Q: What does ωB97X-D3(BJ) give for the transition state of the gas-phase silylation BCl3 + SiH4 → BCl2SiH3 + HCl (singlet path)?
A: The magnitude of the imaginary wavenumber is 902 cm^-1, the r_B–H (extra reactant–reactant bond) is 1.45 Å, the Mayer bond order of the extra boron–hydrogen bond connecting the two reactant fragments is 0.22 and the Hirshfeld charge of the first reactant fragment is -0.17 e.

Q: What does r2SCAN on HSE06 geometries give for substitutional chlorine on the nitrogen site (Cl_{N}) in 2H-aluminum nitride (charge -1, spin 1/2, about Cs symmetry, nucleus: Cl with 4 Al at 2.10 to 2.36 Å, part of the defect, 2.31 Å from the atom with the most spin)?
A: The Voronoi atomic spin population ρ is 0.070 electrons.

Q: What does PBE0-D3(BJ)//ωB97X-D3(BJ) give for the gas-phase dissociative electron attachment e⁻ + WF(NH2) → WF + NH2⁻ (remark: not checked against measurements; a ground state's spin is unsure)?
A: The thermochemical threshold at 0 K is 3.63 eV.

Q: What does r2SCAN+rVV10 give for the reaction In* + 3 F* + Zn(C2H5)2(g) → In vacancy + InF2(C2H5)(g) + ZnF(C2H5)(g) at a top In atom (originally bonded to 3 O and 3 F) on surface-fluorinated bixbyite In2O3(111) (F coverage: 3.4 atoms/nm²) (surface unit cell of 1.78 nm²) (remark: this method missed its lab check on which materials etch)?
A: The overall reaction energy, normalised to the number of atoms removed is 5.79 eV.

Q: What does r2SCAN with HSE06 band edges give for Ge on In's site in wurtzite InN (P63mc) (with chemical potentials relative to the elements of -0.1 eV for Ge and 0 eV for In) (remark: an unsure finite-size correction; not checked against measurements)?
A: The formation energy (charge +1, Fermi level at VBM) is -1.70 eV and the ΔHf (EF = E_VBM + Eg/2) is -1.36 eV.

Task: estimate the r²SCAN result for a Ga atom (bonded to 4 O; 2.35 Å from the defect) at an O vacancy holding two H (charge +2; as one H on metal and a hydroxyl; the missing O was bonded to 1 Ga and 3 Zn; nearest metals Zn at 1.8 Å, Zn at 1.9 Å, Zn at 2.1 Å, Ga at 2.4 Å and In at 3.4 Å) in amorphous InGaZnO_x (In/Ga/Zn molar ratio 1/2/1) (remark: such values missed their lab check; a learned potential made the glass).
Answer: quadrupole interaction constant C_Q of the ⁷¹Ga nucleus 12.9 MHz and ηQ 0.56

Task: estimate the DD-PBE0 result for interstitial F in amorphous In-Ga-Zn oxide (In:Ga:Zn = 1:3:6) (at a site where it rests at charge -1 as a fluoride ion, with F bonded to Zn at 1.97 Å, Zn at 2.23 Å, In at 2.27 Å, Fermi level at the conduction band minimum, against ½F2) (remark: a learned potential made the glass; not checked against measurements; one site in one model).
Answer: E_form, charge state -1 -3.57 eV

Q: What does transition-state theory on optB88-vdW//r2SCAN+rVV10 (no better than guessing on published processes) give for the initial uptake of AlCl3 after the inhibitor aniline (100 Pa; a layer with a one-molecule gap in each cell wherever it stays) on bare W(110) versus amorphous SiO2 with 4.1 OH per nm² (precursor at 10 Pa) (remark: r2SCAN+rVV10 missed its lab check on sticking probabilities; first steps on ideal surfaces, not a film's selectivity; one patch of a glass that a learned potential made; the reference surface relaxed to a lower form; the slab has a lower form; this approach missed its lab check on selectivity; uptake on SiO2 may be too high; uptake on W(110) may be too high)?
A: The log10(R_W(110)/R_SiO2) for uptake at 150 °C is 0.0, the log10(R_W(110)/R_SiO2) for uptake at 250 °C is 0.0 and the log10(R_W(110)/R_SiO2) for uptake at 350 °C is 0.0.

Q: What does r2SCAN on HSE06 geometries give for C on O's site next to a vacancy of O in beta-Ga2O3 (C2/m) (charge +1, spin 1/2, on the O site with 3 Ga at a mean 1.91 Å and the O site with 4 Ga at a mean 2.01 Å, about Cs symmetry, nucleus: Ga with 4 O at 1.88 to 2.17 Å and 1 C at 1.91 Å, 1.91 Å from the atom with the most spin, mean of 2 alike) (remark: this charge is never the stable one; the isotropic part lacks core polarization; in a test radical the isotropic part was over 25% off the all-electron value)?
A: The Fermi contact term for ⁶⁹Ga is -214 MHz and the ⁶⁹Ga anisotropic hyperfine parameter b (A∥ = a + 2b) is 4.19 MHz.

Task: estimate the DD-PBE0 on HSE06 geometries result for P on Si's site next to a vacancy of Si in 4H-SiC (P63mc) (4H polytype, charge -1, spin 1, on the hexagonal site of Si and the quasi-cubic site of Si, about Cs symmetry, nucleus: Si with 4 C at 1.83 to 1.92 Å, 1.83 Å from the atom with the most spin, mean of 2 alike) (remark: the isotropic part lacks core polarization).
Answer: isotropic hyperfine constant a(²⁹Si) 11.0 MHz and axial spin-dipolar term b of the ²⁹Si A-tensor (A∥ = a_iso + 2b) -0.77 MHz

Task: estimate the HSE result for Sb on Al's site in YAl3N4 (Cm) (an ordered alloy, on the 2a site with 4 N neighbours at a mean 1.96 Å) (remark: the host's gap may be too narrow).
Answer: (2+/0) CTL above the VBM 1.92 eV, (2+/0) CTL below the CBM 1.82 eV, (0/2-) CTL above the VBM 2.85 eV and (0/2-) CTL below the CBM 0.89 eV

Q: What does r2SCAN+rVV10 give for a 4-layer stack of BN in Ab Bc Cb Ac stacking (stacking sequence read from the bottom up, capital letters denote anions) (remark: not checked against measurements)?
A: The interlayer binding energy Eb per interface is 21.16 meV/Å², the electrostatic potential jump from the vacuum below to the vacuum above is 0.0 mV and the vertical electric polarisation P_2D (upwards taken as positive) is 0.000 pC/m.

Q: What does HSE06 ΔSCF on r2SCAN+rVV10 geometries give for a C atom (in a molecule with no bond to the surface; bonded to H and 2 O) of intact adsorbed HCOOH on α-cristobalite SiO2(101) with 2.4 OSiMe3 and 2.4 OH per nm² (coverage 0.61 per nm²) (remark: not checked against measurements; one of several forms of this termination; at best metastable, as a reacted form is lower; less sure, as electrons probably drifted into a level that the hole pulls down)?
A: The shift in carbon 1s binding energy from that of carbon bonded to H and 2 O in HCOOH vapour is -1.30 eV.

Q: What does ωB97X-D3(BJ) give for the transition state of the gas-phase ligand exchange Cu(acac)2 + SiH3N(CH3)2 → Cu(N(CH3)2)(acac) + SiH3OC(CH3)(CHC(CH3)(O)) (doublet path; acac: acetylacetonate)?
A: The breaking copper–oxygen bond distance is 2.37 Å, the order of the breaking copper-oxygen bond from Mayer analysis is 0.17, the breaking silicon–nitrogen bond distance is 2.72 Å, the order of the breaking silicon-nitrogen bond from Mayer analysis is 0.15, the r_Cu–N (forming bond) is 1.83 Å and the MBO(Cu···N) for the bond being formed is 0.89.

Task: estimate the harmonic transition-state theory on optB88-vdW//rev-vdW-DF2 result for the reaction Ta(NH3)F2* → Ta(NH2)F2* + H* on N-terminated ε-TaN(10-11) (remark: the same calculation in rev-vdW-DF2 missed its lab check on barriers).
Answer: decadic logarithm of the forward rate coefficient in s⁻¹ at 200 °C 6.2, decadic logarithm of the forward rate coefficient in s⁻¹ at 300 °C 7.3, decadic logarithm of the forward rate coefficient in s⁻¹ at 400 °C 8.1 and log10 kb (s⁻¹ per site, unit coverages) at 300 °C -5.6

Q: What does r2SCAN with HSE06 band edges give for substitutional ruthenium on the niobium site (Ru_{Nb}) in ferroelectric LN (remark: less sure for a partly filled d or f shell; a charge may not be stable; the host's gap is unsure)?
A: The (3+/2+) CTL above the VBM is 1.25 eV, the (3+/2+) CTL below the CBM is 3.78 eV, the (2+/1+) CTL above the VBM is 1.47 eV and the (2+/1+) CTL below the CBM is 3.56 eV.